Calculated properties

At the r2SCAN+rVV10 level, Pb2Sn2S3Te [Amm2] shows a CBM effective mass of 0.27 mₑ.